Simulation summary

crystal & symmetry & system & theory & remark & result \\
\hline
free pair of neutral aluminum and ruthenium atoms & - & lowest-energy electronic solution found, interaction potential in units of the bare nucleus–nucleus Coulomb energy & scalar-relativistic r²SCAN & not checked against measurements & screening function at an interatomic distance of 1.8 Å -0.000120; screening function at an interatomic distance of 2 Å -0.000505 \\
Si(100)-(2×1), with one H on each dimer atom & - & etch step (*Ge)2(*GeH)SiF + HF(g) + H2O(g) → (*Ge)2SiF2 + *GeH2 + H2O(g) (HF breaking the Si-Ge dimer bond, with H2O as the proton's relay; Ge in place of three of the site's Si neighbours), 1.18 nm² cell & RPBE//r²SCAN+rVV10 & r2SCAN+rVV10 missed its lab check on barriers; a higher saddle may lie on the way; a lower path may exist; the saddle covers only a later part of the step; the saddle covers only part of the step & energy barrier of the back reaction from the adsorbed products 1.74 eV \\
gaseous isopropoxodimethylgallium (GaMe2(OiPr)) & - & C atom (bonded to 3 H and Ga; one of 2 alike), isolated molecular species & HSE06 ΔSCF on r²SCAN+rVV10 geometries & its lab check passed, but lacked some of these elements & C 1s core-electron binding energy (CEBE) relative to vacuum after calibration to a single measured line 289.85 eV; C 1s BE shift from C with 4 bonded H neighbors in CH4 vapor -0.99 eV \\
InGaZnO4 with an amorphous structure & - & O atom (of a hydroxyl; neighbours Ga at 2.09 Å (which has 5 O), In at 2.11 Å (5 O), Zn at 2.23 Å (5 O); H at 0.991 Å; 0.99 Å from the defect) at interstitial H (charge +1; as a hydroxyl; nearest metals In at 2.5 Å, Ga at 2.6 Å, Ga at 2.7 Å, Zn at 2.7 Å and In at 3.0 Å), broadened by 1 eV, energy scale aligned to the experimental peak of ZnO & LAK with a full core hole on r²SCAN geometries & such values missed their lab check; a learned potential made the glass & oxygen K-edge photoabsorption onset (defined by σ reaching 0.25 Mb) 533.18 eV; intensity-weighted mean energy of the O K-edge absorption (528–548 eV) 539.22 eV; position of the 1st of 2 absorption peaks at the O K edge 536.6 eV; O K-edge XAS peak position (peak 2 of 2) 538.8 eV \\
H interstitial in an amorphous In-Zn mixed oxide (In:Zn = 2:1 by moles of metal) & - & -1 charge state, H–Zn bond lengths 1.62 Å and 1.67 Å, shortest H···O distance 2.72 Å & r²SCAN & a learned potential made the glass; this method's wavenumbers just missed their lab check & frequency of the highest harmonic H mode 1567 cm-1; H Bader charge -0.40 e \\
SiH3OCH(CH2N(CH3)2)(CH3) adsorbed on Si-terminated NiSi2(111) & - & - & r²SCAN+rVV10//rev-vdW-DF2 & the same calculation in rev-vdW-DF2 missed its lab check on binding energies; some starts fell apart, so it may be short-lived & harmonic Gibbs free energy of adsorption at 10 Pa and 200 °C 0.43 eV; harmonic Gibbs free energy of adsorption at 10 Pa and 300 °C 0.71 eV; harmonic Gibbs free energy of adsorption at 10 Pa and 400 °C 0.99 eV \\
gaseous SnS & - & name: tin monosulfide & binary-encounter-Bethe (BEB) theory on Hartree-Fock orbitals with an ωB97M-V threshold & not checked against measurements & electron-impact ionization rate constant (Maxwellian EEDF, Te = 2 eV) 7.7e-16 m³/s; electron-impact ionization rate constant (Maxwellian EEDF, Te = 3 eV) 4.9e-15 m³/s; electron-impact ionization rate constant (Maxwellian EEDF, Te = 5 eV) 2.4e-14 m³/s; electron-impact ionization rate constant (Maxwellian EEDF, Te = 10 eV) 9.2e-14 m³/s \\
ScCu2Si2 & I4/mmm & - & RPBE & not checked against measurements & ballistic-limit conductance per cross-sectional area, current crossing the (001) plane 0.375 ×10¹⁵ S/m²; ballistic-limit conductance per cross-sectional area, current crossing the (100) plane 0.404 ×10¹⁵ S/m²; ballistic-limit conductance per cross-sectional area, current crossing the (110) plane 0.393 ×10¹⁵ S/m²; ballistic-limit conductance per cross-sectional area, current crossing the (101) plane 0.405 ×10¹⁵ S/m²; ballistic-limit conductance per cross-sectional area, current crossing the (111) plane 0.391 ×10¹⁵ S/m²; ballistic conductance per area, mean over all planes 0.397 ×10¹⁵ S/m² \\
C54 TiSi2 with Ru substituted on Si sites at the (011) twin boundary & - & Si-site substitution at a distance of 2.0 Å from the boundary plane, 1.13 nm² per solute atom, lattice parameters ordered a < b < c & r²SCAN & not checked against measurements & impurity segregation energy with respect to a substitutional lattice site in bulk TiSi2 (negative if bound) -0.35 eV \\
α-cristobalite SiO2(101) surface with 4.9 NH2/nm² & - & band of the rock of CH3 bonded to Si (the 2nd highest in wavenumber of 3 such; 2 modes per cell) at the reacting site after the step N-H* + SiMe3(NMe2) → N-SiMe3* + HNMe2, lateral cell size 1.6 nm² & rev-vdW-DF2 & not checked against measurements; one of several forms of this termination; the product may have lower forms & IR intensity per cell with the field normal to the surface 2.2 km/mol \\
Mo(CO)3 adsorbed on the Mo(110) surface & - & - & RPBE//rev-vdW-DF2 & the same calculation in rev-vdW-DF2 missed its lab check & formation energy w.r.t. Mo(s) + CH4(g) + H2O(g) + H2(g) 4.09 eV \\
rutile TiO2 with 1 Al for Ti and 1 interstitial Li in 16 formula units & - & lowest arrangement found, stress-free, space group Cm & r²SCAN+rVV10 & not checked against measurements; the rutile cell can't hold a distortion that may lower it & fraction of O character at the top of the valence band 0.98; Ti-projected weight of the conduction band edge 0.94; O-projected weight of the conduction band edge 0.06 \\
a-InGaO (In:Ga = 1:1) & - & In atom (neighbours O at 2.09, 2.10, 2.11, 2.28 and 2.36 Å; nearest metal Ga at 2.81 Å; 2.66 Å from the defect) at interstitial H (charge +1; as a hydroxyl; nearest metals In at 2.7 Å, In at 2.7 Å, Ga at 2.8 Å, In at 2.8 Å and In at 2.9 Å) & HSE06 on r²SCAN geometries & such values missed their lab check, which had only other elements; a learned potential made the glass; includes a lasting rearrangement of the glass & C_Q(¹¹⁵In) 306 MHz; EFG asymmetry parameter η 0.79 \\
Ag & Fm-3m & free-standing 4.03 nm thick (111) film, 17 atomic layers, 300 K, current along [10-1] & PBEsol + non-self-consistent spin-orbit coupling on rescaled r²SCAN geometries & not checked against measurements & G_ball/W 46.8 G₀/nm; specific ballistic conductance Gb/A 0.911 ×10¹⁵ S/m²; bulk-normalized ballistic conductance per area 0.985; bulk-normalized conductivity (CRTA, same τ as bulk) 0.934 \\
a-InZnO (In:Zn = 5:1) & - & O atom (bonded to 5 In; 3.91 Å from the defect) at an O vacancy (charge +2; the missing O was bonded to 3 In; nearest metals In at 2.0 Å, In at 2.3 Å, In at 2.7 Å, In at 3.2 Å and In at 3.3 Å) & HSE06 on r²SCAN geometries & such values missed their lab check; a learned potential made the glass & ¹⁷O quadrupole coupling constant (C_Q) 2.67 MHz \\
a 5-layer stack of WSe2 in AbA BaB CbC BaB AbA stacking & - & sites lettered from the bottom, anions in capitals & rev-vdW-DF2 & not checked against measurements & van der Waals gap between the facing atomic planes of layers 1 and 2 from the bottom 3.176 angstrom; van der Waals gap between the facing atomic planes of layers 2 and 3 from the bottom 3.186 angstrom; van der Waals gap between the facing atomic planes of layers 3 and 4 from the bottom 3.186 angstrom; van der Waals gap between the facing atomic planes of layers 4 and 5 from the bottom 3.176 angstrom \\